DFT results

- SiO2 in Cc, (010) surface, 13.2 Å film: RPBE (remark: doubtful: it includes the strain energy of another functional's geometry) surface energy 1.63 J/m² [observed: SiO2 (phase not stated): mean surface energy 0.307 J/m² (silica)]
- ordered Ga0.5Al0.5N(11-20) in P3m1, No. 156, film thickness 9.5 Å: PET-OMAD-S+D3(BJ) (machine-learned potential) surface energy 2.53 J/m²
- ordered Ga0.2Al0.8Sb(010) in Imm2, No. 44, film thickness 10.9 Å: AM05 (remark: doubtful: it includes the strain energy of another functional's geometry) surface energy 0.61 J/m²
- magnesium tin nitride(11-20) in P-6m2, No. 187, film thickness 5.6 Å: LDA (remark: doubtful: it includes the strain energy of another functional's geometry) surface energy 1.29 J/m²
- Nb2Mo3(100) in C2/m, No. 12, film thickness 19.4 Å: GGA-PBEsol surface energy 3.22 J/m²
- titanium(IV) oxide(001) in Pnma, No. 62, film thickness 13.5 Å: GGA-PBEsol surface energy 0.79 J/m² [observed: TiO2 (rutile, P42/mnm): mean surface energy 2.2 J/m² (calorimetry)]
- iridium(111), film thickness 6.7 Å: PET-MAD-S 1.6 (machine-learned potential) surface energy 2.46 J/m²
- MoSi2-type FeAl2 in I4/mmm, (100) surface, 4.5 Å film: GGA-PBEsol (remark: doubtful) surface energy 2.77 J/m²
- CdHgSTe(11-20) in R3m, No. 160, film thickness 8.7 Å: PET-OMat-S (machine-learned potential) surface energy 0.10 J/m²
- KHg2(110) in Imma, No. 74, film thickness 4.5 Å: MACE-MPA-0 (machine-learned potential) surface energy 0.22 J/m²
- GaSnTe2 in P4/mmm, (110) surface, 9.1 Å film: rev-vdW-DF2 (remark: doubtful: it includes the strain energy of another functional's geometry) surface energy 0.31 J/m²
- Zintl phase sodium thallide(001), film thickness 5.6 Å: PET-OMat-S (machine-learned potential) surface energy 0.31 J/m²
- GeSi2N4(010) in P2_1/m, No. 11, film thickness 4.4 Å: PET-MAD-S 1.6 (machine-learned potential) surface energy 2.84 J/m²
- tetragonal zirconium(IV) oxide(100), film thickness 9.0 Å: rSCAN (remark: doubtful: it includes the strain energy of another functional's geometry) surface energy 1.62 J/m² [observed: ZrO2 (tetragonal, P42/nmc): mean surface energy 0.9 J/m² (powder, nanostructure, surface enthalpy, nanocrystalline, area from XRD crystallite size, oxide melt solution calorimetry)]
- TiNbN2(11-20) in P-6m2, No. 187, film thickness 4.4 Å: GGA-PBEsol surface energy 2.92 J/m²
- EuS in Fm-3m, (001) surface, 11.4 Å film: GGA-PBEsol surface energy 0.59 J/m²
- ordered Ga0.4Al0.6Sb(100) in Imm2, No. 44, film thickness 8.7 Å: PET-OMat-S (machine-learned potential) surface energy 0.51 J/m²
- zinc blende cadmium monoxide(110), film thickness 10.9 Å: PBE+D3 surface energy 1.10 J/m² [observed: CdO (Fm-3m): mean surface energy 0.5 J/m² (rough surface enthalpy from heat of dissolution of powder, heat of solution calorimetry)]
- Nb3TiO8 in Cmmm, (010) surface, 6.9 Å film: r²SCAN surface energy 0.90 J/m²
- orthorhombic strontium tin oxide(100) in Pnma, No. 62, film thickness 5.8 Å: rigid-ion Morse (force field) (remark: doubtful) surface energy 1.56 J/m²
- Ga5AlN6 in P31m, (10-10) surface, 14.3 Å film: vdW-DF-C09 (remark: doubtful: it includes the strain energy of another functional's geometry) surface energy 2.14 J/m²
- Mn2SbBi(11-20) in P-6m2, No. 187, film thickness 6.3 Å: SevenNet-0 (machine-learned potential) surface energy 0.78 J/m²
- Mg2CdZnO4 in P3m1, (11-20) surface, 8.4 Å film: GGA-PBE surface energy 0.92 J/m²
- InGaNAs(11-20) in P3m1, No. 156, film thickness 7.5 Å: GGA-PBEsol surface energy 0.54 J/m²
- C40 vanadium disilicide(0001), film thickness 4.2 Å: RPBE (remark: doubtful: it includes the strain energy of another functional's geometry) surface energy 2.01 J/m²
- zinc blende indium mononitride(110), film thickness 8.8 Å: GGA-PBEsol surface energy 1.47 J/m²
- rock salt yttrium(III) nitride(110) in Fm-3m, No. 225, film thickness 8.7 Å: SCAN (remark: doubtful: it includes the strain energy of another functional's geometry) surface energy 2.55 J/m²
- tungsten monophosphide(10-10) in P6_3mc, No. 186, film thickness 7.8 Å: WC (remark: doubtful: it includes the strain energy of another functional's geometry) surface energy 0.16 J/m²
- ScCdInO4 in R3m, (11-20) surface, 3.4 Å film: LDA surface energy 1.05 J/m²
- HfZr2N3(100) in C2/m, No. 12, film thickness 13.7 Å: GGA-PBEsol (remark: doubtful: it includes the strain energy of another functional's geometry) surface energy 1.73 J/m²
- ordered Zr0.5Ti0.5O2(010) in Pc, No. 7, film thickness 9.9 Å: SevenNet-0 (machine-learned potential) surface energy 0.68 J/m²
- Ga3As2Sb in I-4m2, (100) surface, 4.2 Å film: BLYP (remark: doubtful: it includes the strain energy of another functional's geometry) surface energy 0.27 J/m²